- CH2C(a) → CHC(a) + H(a) on Al-terminated Al3Ti(110) predosed to a coverage of 10.7 C atoms/nm², slab area 1.4 × 10⁻¹⁴ cm² per cell: RPBE//rev-vdW-DF2 (remark: the surface itself rearranges; the layer rearranges into a higher form than its reference, and a lower one may exist; the layer rearranges into a lower form than its reference; the layer has a lower arrangement that the search missed; counts from the reactant's rearranged layer; may include a further rebuilding of the surface) reverse Ea relative to isolated adsorbed products 1.06 eV
- Cu (Fm-3m), cleavage through a sheet of Ir on Cu sites in the (100) plane, 3.92 Ir per nm² or 1 per 4 primitive cells of the plane, neutral cell, cut between atomic planes 1.79 Å apart: r2SCAN+rVV10 on r2SCAN geometries (remark: the same calculation in r2SCAN missed its lab check) change in relaxed work of separation per Ir atom (bulk-to-surface segregation energy, negative if embrittling) 0.64 eV, relaxed (W_sep − W_sep,pure)/W_sep,pure 9.8 %
- 4H-SiC (P63mc), interstitial N, 4H polytype, charge -1, no free-carrier scattering, 1e20 defects/cm³: HSE06 (partly with r2SCAN force constants) + T-matrix and Boltzmann transport (remark: the same calculation in r2SCAN missed its lab check on dopants that give free carriers; the defect's scattering is probably a little low; from a small supercell, whose images affect the defect strongly) phonon thermal conductivity normal to the c-axis at 300 K 185 W/mK, lattice thermal conductivity along the c axis at 300 K 169 W/mK
- amorphous mixed oxide of indium, gallium and zinc in the atomic proportions 1:2:1, O atom (bonded to 2 In and 2 Zn; 3.31 Å from the defect) at an O vacancy holding one H (charge +1; as H on metal; the missing O was bonded to 1 In and 2 Ga; nearest metals Ga at 1.6 Å, Ga at 2.8 Å, In at 2.8 Å, In at 2.9 Å and Zn at 3.2 Å): r²SCAN (remark: not checked against measurements; a learned potential made the glass; without the cell's charged background, about 0.2 eV higher per unit of positive charge; with the core hole its sign may differ) initial-state contribution to the O 1s binding energy shift from the average over O atoms in the defect-free film -0.29 eV, change in the atom's initial-state O 1s binding energy on introducing the defect 0.12 eV
- amorphous In-Ga-Zn oxide (In:Ga:Zn = 1:1:2), O atom (neighbours Zn at 2.04 Å (which has 5 O), Zn at 2.06 Å (4 O), In at 2.08 Å (4 O), In at 2.33 Å (6 O); 2.31 Å from the defect) at an O vacancy with one H 4.3 Å away (charge 0; as H on metal; the missing O was bonded to 2 In and 2 Zn; the metals nearest to the vacant site are Zn at 1.9 Å, In at 2.1 Å, Zn at 2.2 Å, Zn at 2.6 Å and Zn at 3.2 Å): LAK on r2SCAN geometries (remark: not checked against measurements; a learned potential made the glass; it may ionize in a larger cell; this form is never the stable one in HSE06) ¹⁷O isotropic hyperfine coupling constant -43.0 MHz, smallest-magnitude principal value of the ¹⁷O hyperfine tensor -33.2 MHz, principal ¹⁷O hyperfine coupling constant of intermediate magnitude -33.3 MHz, ¹⁷O hyperfine principal value (largest in magnitude) -62.4 MHz
- bimolecular gas-phase exchange SiHCl3 + SiF4 → SiCl3F + SiHF3: PBE0-D3(BJ)//ωB97X-D3(BJ) (remark: not checked against measurements) Δ‡H at 298 K (singlet PES, referenced to separated reactants) 180.2 kJ/mol
- GaSe (P6_3/mmc, no. 194), structure type: β-GaS: r2SCAN+rVV10 (remark: on a k-mesh that may miss the band edges) calculated bandgap 1.41 eV [observed: GaSe (layered): band gap 2.05 eV (300 K, direct)]
- MoSi2 (I4/mmm, no. 139), vanadium diffusing by the vacancy mechanism, on the Mo sublattice, in a pair with one Mo vacancy: RPBE on r2SCAN geometries (remark: not checked against measurements; may not be converged with the cell's size) Eb(solute–vacancy), with Eb > 0 for attraction 0.01 eV
- extra oxygen atom in an interstitial position near the SiO2/SiC(1-100) boundary (4H polytype), 0.0 Å deep in the 4H-SiC at interface 2, +1 charge state bonded to 1 C + 1 Si, -2 charge state bonded to 2 Si: r²SCAN (remark: one site in one model; the defect moves or rebonds away from this site; the same calculation in HSE06 missed its lab check) position of the 0/-2 charge transition level relative to the valence-band maximum of 4H-SiC 2.18 eV
- α-cristobalite SiO2(101) surface with a single-silanol density of 4.9 nm⁻², reaction O-ZnMe* + H → O-Zn* + CH4 (ligand's removal by a hydrogen atom; following O-H* + ZnMe2 → O-ZnMe* + CH4; the grafted Zn is bonded to one O of the surface), slab model with a 1.63 nm² lateral cell: ωB97M-V//r2SCAN+rVV10 (remark: not checked against measurements) energy barrier measured from the adsorbed state 0.64 eV, TS energy vs. separated reactants 0.68 eV, ΔE‡_rev (adsorbed products) 2.28 eV, overall activation energy, largest rise from any state to a later one, with desorption included 0.68 eV
- bare Ge(100), with buckled dimers (p(2×2)), band of the antisymmetric deformation of CH3 bonded to C (mixed with the antisymmetric deformation of CH3 bonded to N; scissor of CH2 bonded to C and N; 9 modes per cell) at the reacting site after the step Hf(NEtMe)4 → Hf(NEtMe)3* + NEtMe*, 1.3 nm² cell: rev-vdW-DF2 (remark: not checked against measurements; the product may have lower forms) IR intensity per cell from the dynamic dipole normal to the surface 11 km/mol
- oxidation of SiF3-H at the Si-H bond by aqueous H2O2 in the presence of NH3, +3 explicit H2O, [preassociated etchant] = 1 M, stepwise oxidation: ωB97M-V/C-PCM//B3LYP-D4 (remark: this method missed its lab check) free energy of intermediate 1 (adduct) at 25 °C with respect to the separated reactants -14.0 kJ/mol, ΔG(separated reactants → transition state 2) for forming the Si–O bond at 25 °C -1.8 kJ/mol, ΔG of the second intermediate vs. separated reactants (adduct, 25 °C) -5.6 kJ/mol, free energy of the product complex with respect to the isolated reactants at 25 °C -479.5 kJ/mol
- clean Pt(111) surface, O atom (in C5MoO5; bonded to C; O-C 1.13 Å) of reacted Mo(CO)6 (split into C5MoO5 (on Pt) and CO (on Pt)), areal coverage of 0.94 per square nanometer: PBEsol ΔSCF on r2SCAN+rVV10 geometries (remark: its lab check passed, but had no case like this; other products may be lower; a charge-transfer final state, so the main line may lie higher) BE(O 1s) relative to the Fermi edge with single-line experimental calibration 532.62 eV
- Zr(NMe2)4 adsorbed on a free monolayer of WS2, coverage 0.72 per nm², intact: rev-vdW-DF2//r2SCAN+rVV10 (remark: not checked against measurements) adsorption energy E_ads (negative = exothermic) -0.73 eV
- (-111) face of monoclinic-phase HfO2 hydroxylated to 2.3 terminal and 2.3 bridging OH nm⁻² with 2.3 coadsorbed H2O nm⁻², Sn atom (in C6H18N3Sn; bonded to 3 N, and to 3 O of the surface) of the adsorbed product of the step O-H* + Sn(NMe2)4 → O-Sn(NMe2)3* + HNMe2, areal coverage of 0.76 per square nanometer: r2SCAN on r2SCAN+rVV10 geometries (remark: the product may have lower forms) ground-state q_Bader(Sn) 2.31 e, Bader charge of Sn with the core hole (hole charge included) 2.53 e, gain in QTAIM electron population of the adsorbate due to the core hole (exaggerates the charge transfer) 0.31
- α-Al2O3(0001) (hydroxylated, 15.3 μ-OH/nm²), ordered monolayer of the silanetriol C11H27NO3Si (O-H* + R-Si(OH)3 → O-Si(OH)2R* + H2O, R = 11-aminoundecyl), 2-molecule cell, 3.41 molecules/nm²: rev-vdW-DF2 (remark: this kind of calculation missed its lab check; such tilts were far too large; the silanes aren't cross-linked) average tail tilt angle from the surface normal 49 °
- CHOH on Ir(211) at an initial Cp coverage of 1.6 nm⁻², slab area 1.82 × 10⁻¹⁴ cm² per cell: rev-vdW-DF2 (remark: this method missed its lab check on clean surfaces; the clean surface's cell may differ in width) change in adsorption energy relative to the clean surface (positive = weaker binding) -0.01 eV
- PdSi (Pnma, no. 62), MnP-type, b < a < c, (010)[100] shear, all other stress components relaxed: PBEsol shear stress based on instantaneous area at a shear strain γ of 1.4% 1.23 GPa, shear stress based on instantaneous area at a shear strain γ of 3.5% 3.03 GPa, shear stress based on instantaneous area at a shear strain γ of 7% 5.74 GPa, shear stress based on instantaneous area at a shear strain γ of 10.5% 7.93 GPa, shear stress based on instantaneous area at a shear strain γ of 14% 9.29 GPa, shear stress based on instantaneous area at a shear strain γ of 17.5% 9.90 GPa
- h-BN, Al-vacancy pair (Al_{B}–Va_{N}), at the measured lattice, charge 0, spin 1/2, about C2 symmetry, nucleus: N with 3 B at 1.45 Å, 3.13 Å from the atom with the most spin, mean of 2 alike: HSE06 a_iso(¹⁴N) 1.79 MHz, ¹⁴N dipolar HFCC A_dip (A∥ = A_iso + 2A_dip) 0.52 MHz, CQ(¹⁴N) -0.07 MHz, net spin within the atom's Voronoi cell 0.010 electrons, s-orbital spin population in the atom's PAW sphere 0.001 electrons, integrated p spin density inside the atomic PAW sphere 0.005 electrons
- N_i near the SiO2/Si3N4 interface, 1.7 Å from interface 1 in a-SiO2, bonded to 3 Si for q = +1 and to 2 Si for q = -3: HSE06 (remark: one site in one model; the defect moves or rebonds away from this site) net spin magnetic moment in charge state 0 1 μB, shortest bond distance from the N atom, to a neighbouring Si, charge state 0 1.687 Å, intrinsic atomic orbital charge, N atom, q = 0 -1.14 e, largest atomic Hirshfeld spin population, on O, charge state 0 0.57 μB
- cubic diamond (C), substitutional Ag, charge -2, spin 1/2, about Cs symmetry, nucleus: C with 4 C at 1.49 to 1.56 Å, 1.49 Å from the atom with the most spin, mean of 3 alike: HSE06 A(¹³C) principal value (smallest in magnitude) -18.0 MHz, principal ¹³C hyperfine coupling constant of intermediate magnitude -18.5 MHz, ¹³C hyperfine principal value Azz (largest in magnitude) -19.8 MHz, core spin-polarisation contribution to the ¹³C Fermi contact term 2.25 MHz
- short-circuited TiN(111)/Hf0.5Zr0.5O2(001)/TiN(111) capacitor with a polar Pca2_1 film and Ti-terminated electrodes, 8 cation planes thick, ordered alloy, rock-salt TiN strained to fit the film, abrupt single-domain model, polarization counted from cubic fluorite, with Nb in place of all the outermost cations and 1/2 O added for each outermost cation at its top interface, polarized away from the top interface: TASK on r2SCAN+rVV10 geometries (remark: not checked against measurements; the film became distorted at an interface; the reference film became distorted at an interface) ΔΦBn (top interface, vs. stoichiometric interface) 0.78 eV
- distorted, bare (100) slab of cubic TaN, Cl atom (bonded to B) of intact adsorbed BCl3, areal coverage of 0.65 per square nanometer: RPBE ΔSCF on r2SCAN+rVV10 geometries (remark: its lab check passed, but had no case like this; the thin slab distorts; the surface is metastable, as it has a lower form; the slab is probably too thin, so it may be 0.4 eV off; a bond of the surface opens) BE(Cl 2p3/2) relative to the Fermi edge with single-line experimental calibration 200.33 eV
- reaction Co(tmeda)Cl2* → Co(tmeda)Cl* + Cl* on Co/Si-terminated CoSi(100) precovered with 2.6 N(CH3)2 per nm², 1.56 nm² cell, tmeda: tetramethylethylenediamine: harmonic transition-state theory on r2SCAN+rVV10//rev-vdW-DF2 (remark: the same calculation in rev-vdW-DF2 missed its lab check on clean surfaces' barriers; the energy of spin polarization is rev-vdW-DF2's; any barrier to entering the layer is left out; no saddle was found on the path; the slab's lower magnetic state isn't used; may be too fast, as any rise to the separated fragments isn't counted) common logarithm of the reaction probability per surface collision from the gas phase at 300 °C, layer blocking not included 0.0
- gaseous SiF3(dmp), name: (3-dimethylaminopropyl)trifluorosilane: binary-encounter-Bethe (BEB) theory on G0W0 levels//ωB97X-D3(BJ) (remark: not checked against measurements) total cross section for ionization by electron impact at 12 eV 0.186 Å², total cross section for ionization by electron impact at 15 eV 1.31 Å², total cross section for ionization by electron impact at 20 eV 5.37 Å², total cross section for ionization by electron impact at 30 eV 12.5 Å², total cross section for ionization by electron impact at 50 eV 19.1 Å², total cross section for ionization by electron impact at 70 eV 21.2 Å²
- luzonite Ga0.75Al0.25As (P-43m, no. 215), Ta on the Al site, chemically ordered alloy: HSE06 dNN(Ta–As) at q = +2 2.49 Å, displacement of Ta from the lattice site in charge state +2 0.02 Å, dNN(Ta–As) at q = +1 2.50 Å, displacement of Ta from the lattice site in charge state +1 0.02 Å, dNN(Ta–As) at q = 0 2.52 Å, displacement of Ta from the lattice site in charge state 0 0.01 Å
- amorphous Si3N4 with 4.3 × 10¹⁴ F/cm² and 4.3 × 10¹⁴ NH/cm², etch step (*N)2(*NH)SiF + COF2(g) → (*N)2SiF2 + *NH(COF) (COF2 breaking the Si-N back bond (to *NH)), fourfold-coordinated Si, initially 1.59 Å from F and 1.69/1.80/1.84 Å from its N neighbors, 1.69 Å bond dissociates, 1.16 nm² simulation cell: HSE06-D3(BJ)//r2SCAN+rVV10 (remark: r2SCAN+rVV10 missed its lab check on barriers; its edge-sharing tetrahedra may be unusually reactive; one patch of a glass that a learned potential made; one site of one small amorphous model; the path runs on past a lower adduct; the surface is metastable, as it has a lower form) activation energy Ea with respect to the adsorbed reactant state 2.02 eV, ETS (relative to separated reactants) 1.65 eV, reverse barrier height (from an intermediate state) 1.07 eV, largest energy rise from any state to a later one on the reaction profile (overall barrier) 2.02 eV
- amorphous InGaZnO4 (cooled at 3 K/ps), In atom (bonded to 5 O; 3.82 Å from the defect) at an O vacancy (charge 0; the missing O was bonded to 2 In and 2 Zn; nearest metals In at 1.9 Å, In at 1.9 Å, Zn at 2.2 Å, Zn at 2.3 Å and Ga at 3.4 Å): r²SCAN (remark: such values missed their lab check, which had only other elements; a learned potential made the glass) ¹¹⁵In quadrupolar coupling constant C_Q -253 MHz, electric field gradient asymmetry parameter 0.48
- amorphous In-Ga-Zn oxide (In:Ga:Zn = 1:4:1), O atom (bonded to 1 In, 2 Ga and 1 Zn; 2.93 Å from the defect) at an O vacancy (charge 0; the missing O was bonded to 1 In, 1 Ga and 1 Zn; nearest metals Ga at 1.5 Å, In at 1.6 Å, Zn at 2.2 Å, Ga at 3.3 Å and Ga at 3.6 Å): LAK on r2SCAN geometries (remark: such values missed their lab check; a learned potential made the glass) ¹⁷O quadrupolar coupling constant C_Q 3.41 MHz
- wurtzite AlN (P6_3mc, no. 186), C-Li pair (C_{N}–Li_{Al}), charge -2, spin 1/2, about C3v symmetry, nucleus: Al with 4 N at 1.90 to 1.94 Å, 2.8 Å from the atom with the most spin: HSE06 ²⁷Al quadrupolar coupling constant 5.28 MHz, asymmetry parameter η 0.00, net spin within the atom's Voronoi cell 0.012 electrons, s-orbital spin population in the atom's PAW sphere -0.001 electrons, integrated p spin density inside the atomic PAW sphere -0.001 electrons, integrated d spin density inside the atomic PAW sphere 0.002 electrons
- rock salt-type AlN:Sr,Hf (8.33% Sr, 8.33% Hf, relative to all cations), zero external stress, random alloy modelled by one Al40Sr4Hf4N48 SQS: HSE06 on r2SCAN+rVV10 geometries (remark: not checked against measurements) E_VBM − E_VBM(wurtzite), aligned at the anions 0.05 eV, CBO with respect to the wurtzite phase (anion-aligned, positive if higher than in wurtzite) 0.08 eV
- clean monoclinic ZrO2(-111) slab, F atom (bonded to C, and to Zr of the surface; F-C 1.49 Å, F-surface Zr 2.51 Å) of intact adsorbed hexafluorobutadiene, areal coverage of 0.75 per square nanometer: HSE06 ΔSCF on r2SCAN+rVV10 geometries (remark: its lab check passed, but had no case like this; at best metastable, as a reacted form is lower) F 1s core-level binding energy (CLBE, from the surface's pre-adsorption vacuum level, aligned to one measured peak) 690.66 eV